monoclinic CsKHgCl4 (P2_1/m, monoclinic) was studied in HSE06, where its computed band gap equals 4.2 eV. Within r²SCAN, tetragonal YMnFeB2 (I-4m2, tetragonal) is found to have a mean imaginary part of the interband dielectric function from 800 to 2500 nm of 31. Within r²SCAN, Pu2C3-type dithorium tricarbide is found to have an elastic tensor component C11 of 277 GPa, an elastic tensor component C12 of 87.5 GPa and an elastic tensor component C44 of 81.4 GPa. MgNiSn3 (C2/m) was studied in r²SCAN, where its width of the hyperbolic region equals 0.00 eV and its mean imaginary part of the interband dielectric function from 800 to 2500 nm equals 63. Within r²SCAN, alpha-Ta3Ge is found to have an elastic tensor component C16 of 13.0 GPa. monoclinic MnPtO4 (P2_1/c, monoclinic) was studied in r2SCAN+U, where its electron effective mass m_n* (density of states) equals 1.1 m_0, its effective density of states in the conduction band at 300 K equals 3.1e+19 per cm³, its energy separation to the next conduction band of the same spin equals 0.09 eV, its m_h* equals 3.1 m_0, its hole density-of-states effective mass equals 4.7 m_0 and its effective density of states for holes at T = 300 K equals 2.5e+20 per cm³. Cs2LiPa2Se6 (C2/m) was studied in r2SCAN+rVV10, where its electron effective mass equals 7.30 m_0. CaZnBi2 (P4/nmm) was studied in r2SCAN+rVV10, where its E_f equals -0.5 eV per atom. Within r²SCAN, tetragonal Fe3Co4Ga (P4/mmm, tetragonal) is found to have an ε_1 at 633 nm of -2.8 and an optical dielectric constant (imaginary part, 633 nm) of 26. Within r2SCAN shifted to the HSE06 gap, CuRuF7 (Imma) is found to have a RI (long-wavelength limit) of 1.72, a high-frequency dielectric constant of 2.96, a real refractive index (589 nm) of 1.80, a long-wavelength refractive-index anisotropy of 0.070, a 589 nm birefringence of 0.131 and a constringence of 9.4. Within r2SCAN+U, rhombohedral NiTi(PO4)2 (R3, rhombohedral) is found to have a K_0 of 143 GPa. Within r2SCAN + SOC, C13H4F5N (P-1) is found to have a valence-band spin splitting of 0.00 meV, a linear-in-k valence-band spin-splitting parameter of 0.00 eV Å, a spin splitting of the conduction band of 0.00 meV and a conduction-band spin-splitting coefficient α of 0.00 eV Å. Within r2SCAN+rVV10, orthorhombic CsCe2Te6 (Amm2, orthorhombic) is found to have a net magnetization of 0.1 μB per atom. Within r²SCAN, monoclinic KNa3TcO5 (C2/m, monoclinic) is found to have an electron effective mass m_n* (density of states) of 7.4 m_0, an effective density of states in the conduction band at 300 K of 5e+20 per cm³, an energy separation to the next conduction band of the same spin of 0.00 eV, a m_h* of 30 m_0, a hole density-of-states effective mass of 12 m_0 and an effective density of states for holes at T = 300 K of 1.1e+21 per cm³. monoclinic NpO3F2 (C2/m, monoclinic) was studied in r2SCAN shifted to the HSE06 gap + SOC, where its computed offset of the absorption onset above the band gap equals 0.00 eV, its direct absorption edge (α = 10 μm⁻¹) equals 2.30 eV and its ideal PCE at 0.5 μm absorber thickness (direct transitions only) equals 24.0 %. monoclinic Zn3In2O6 (P2_1/m, monoclinic) was studied in r²SCAN, where its electron effective mass m_n* (density of states) equals 0.20 m_0, its effective density of states in the conduction band at 300 K equals 2.3e+18 per cm³, its energy separation to the next conduction band equals 1.45 eV, its m_h* equals 2.1 m_0, its hole density-of-states effective mass equals 4.0 m_0 and its effective density of states for holes at T = 300 K equals 2e+20 per cm³. monoclinic K3Y2US6 (C2/m, monoclinic) was studied in r2SCAN+rVV10, where its Y–S nearest-neighbor distance equals 2.77 Å, its U–S nearest-neighbor distance equals 2.83 Å and its K–S nearest-neighbor distance equals 3.14 Å. monoclinic C5H4BrClCuN (P2_1/c, monoclinic) was studied in r2SCAN+rVV10, where its electron m* (∥ b) equals 3.9 m_0 and its electron effective mass at 19° from the a axis equals 40 m_0. monoclinic Sr2PbF8 (Cm, monoclinic) was studied in r2SCAN shifted to the HSE06 gap, where its RI (long-wavelength limit) equals 1.61, its high-frequency dielectric constant equals 2.58, its real refractive index (589 nm) equals 1.63, its long-wavelength refractive-index anisotropy equals 0.043, its 589 nm birefringence equals 0.052 and its constringence equals 38. Within r²SCAN, orthorhombic Zr3C2 (Fddd, orthorhombic) is found to have a Fermi-level DOS projected onto Zr 4d orbitals (per eV per Zr atom) of 0.40 and a Fermi-level DOS projected onto C 2p orbitals (per eV per C atom) of 0.065. rhombohedral Li7N2At (R3m, rhombohedral) was studied in r²SCAN, where its electron effective mass equals 0.28 m_0. Within r²SCAN, Zr6RhIn2 (P-62m) is found to have an avg. Bader charge (Zr) of 0.94 e, an avg. Bader charge (Rh) of -2.41 e and an avg. Bader charge (In) of -1.61 e. Within r2SCAN+rVV10, orthorhombic plutonium(IV) fluoride (PuF4) (Fmmm, orthorhombic) is found to have an abs(m_spin) on Pu (SOC) of 3.36 Bohr magnetons. Within r²SCAN, tetragonal V2NiRh5 (I4/mmm, tetragonal) is found to have an elastic tensor component C11 of 504 GPa, an elastic tensor component C12 of 103 GPa, an elastic tensor component C13 of 195 GPa, an elastic tensor component C33 of 401 GPa, an elastic tensor component C44 of 189 GPa and an elastic tensor component C66 of 109 GPa. orthorhombic Sr2Au3Sb (Fmmm, orthorhombic) was studied in r²SCAN, where its avg. Bader charge (Sr) equals 1.47 e, its avg. Bader charge (Au) equals -0.78 e and its avg. Bader charge (Sb) equals -0.59 e. triclinic PbIrCl6 (P-1, triclinic) was studied in r2SCAN+rVV10, where its effective mass of electrons at an angle of 2° to the crystallographic b axis equals 6.3 m_0 and its m_e* at 4° from [10−1] equals 29 m_0. cubic BaNiGa (P2_13, cubic) was studied in r²SCAN, where its plasma energy equals 2.86 eV, its r.m.s. Fermi speed equals 3.35 ×10⁵ m/s and its product of resistivity and mean free path equals 21.5 ×10⁻¹⁶ Ω m². monoclinic Mg2NiSn2 (C2/m, monoclinic) was studied in r²SCAN, where its ε″ (interband, 0.5 eV) equals 42, its ε″ (interband, 0.75 eV) equals 40, its ε″ (interband, 1 eV) equals 24, its ε″ (interband, 1.25 eV) equals 18, its ε″ (interband, 1.5 eV) equals 18 and its ε″ (interband, 2 eV) equals 20. HoFe4Al8 (I4/mmm) was studied in r²SCAN, where its avg. Bader charge (Ho) equals 1.44 e, its avg. Bader charge (Fe) equals -1.98 e and its avg. Bader charge (Al) equals 0.81 e. rhombohedral Ti2CTe (R3m, rhombohedral) was studied in r²SCAN, where its electron occupation of the 5p subshell per tellurium atom equals 4.4 and its occupied Te 5p band centre relative to E_F equals -4.37 eV. tetragonal Ni12ZnIn3 (P4/mmm, tetragonal) was studied in r²SCAN, where its Fermi-level DOS projected onto Ni 3d orbitals (per eV per Ni atom) equals 0.68, its Fermi-level DOS projected onto Zn 3d orbitals (per eV per Zn atom) equals 0.019, its Fermi-level DOS projected onto In 5s orbitals (per eV per In atom) equals 0.11 and its Fermi-level DOS projected onto In 5p orbitals (per eV per In atom) equals 0.15. Within r²SCAN, orthorhombic Ca2PdGa5 (Cmcm, orthorhombic) is found to have a Pd–Ga nearest-neighbor distance of 2.47 Å, a distance between nearest gallium atoms of 2.56 Å and a Ca–Ga nearest-neighbor distance of 3.06 Å.